| Compound | Space group | Case | Theory | Strain perpendicular to the (0001) plane [%] |
|---|---|---|---|---|
| ordered HfSe1.8Te0.2 | P3m1, #156 | +2% isotropic strain within the (0001) plane | r2SCAN+D3(BJ) | -0.944 |